Computed values

Compound, Space group, Case, Method, Remark, Result, observed
GeSi3O8, P2/m, "N substituting for O (site 4 of 4), 6.25% N", PBE0@PBE, doubtful, calculated largest Eg near the Fermi energy 3.283 eV, -
vacancy-ordered double perovskite Cs2SnCl6, Fm-3m, "neutral Sn vacancy defect (Vac_Sn), supercell of 36 atoms", HSE06@PBE, doubtful, calculated largest Eg near the Fermi energy 2.073 eV, "undoped Cs2SnCl6 (vacancy-ordered double perovskite, Fm-3m): band gap = 3.9 eV"
monoclinic In2GaAlN4, Pm, "neutral In-on-Ga antisite (In_Ga), supercell of 32 atoms", DFT (PBE), -, calculated largest Eg near the Fermi energy 0.918 eV; calculated occupied-unoccupied gap 0.918 eV, -
orthorhombic HfSn3O8, Cmmm, "neutral Hf-on-Sn antisite (Hf_Sn) (site 2 of 2), supercell of 24 atoms", HSEsol, -, calculated largest Eg near the Fermi energy 3.554 eV; calculated occupied-unoccupied gap 3.554 eV, -
tetragonal ZrHfO4, I-4m2, "neutral Hf vacancy defect (Vac_Hf), supercell of 30 atoms", DFT-LDA, -, calculated largest Eg near the Fermi energy 3.517 eV; calculated occupied-unoccupied gap 0.155 eV, -
cubic ZrPtGe, F-43m, "Lu replacing Zr (Lu_Zr), site fraction 1/8", DFT (PBEsol), -, calculated largest Eg near the Fermi energy 1.206 eV; calculated occupied-unoccupied gap 0.000 eV, -
SrCu2S2, I4/mmm, -, r2SCAN meta-GGA, -, calculated largest Eg near the Fermi energy 1.361 eV; calculated occupied-unoccupied gap 1.361 eV, -
TlGaSSe, -, sheet, HSE06@PBE, -, calculated largest Eg near the Fermi energy 1.181 eV; calculated occupied-unoccupied gap 1.181 eV, -
monoclinic MgHgZn3S5, Cm, "neutral Zn vacancy defect (Vac_Zn) (site 1 of 3), supercell of 30 atoms", vdW-DF-C09, "doubtful: the moment doesn't fit the electron count, so bands are partly filled on this k-mesh", calculated largest Eg near the Fermi energy 1.224 eV; calculated occupied-unoccupied gap 0.000 eV, -
orthorhombic SbSI, Pnma, "Br replacing I (Br_I), site fraction 1/8", HSE06@PBE, -, calculated largest Eg near the Fermi energy 2.221 eV; calculated occupied-unoccupied gap 2.221 eV, "undoped SbSI (paraelectric, Pnma): optical gap = 1.95 eV (300 K, optical absorption edge)"
orthorhombic LiCr3O8, Pnnm, "neutral O vacancy defect (Vac_O) (site 1 of 3), supercell of 48 atoms", HSE06 hybrid DFT, not the ground state; doubtful, calculated largest Eg near the Fermi energy 1.897 eV, -
monoclinic GaAl4P5, Cm, "In replacing Al (In_Al) (site 1 of 4), site fraction 1/12", HSE06@PBE, -, calculated largest Eg near the Fermi energy 2.233 eV; calculated occupied-unoccupied gap 2.233 eV, -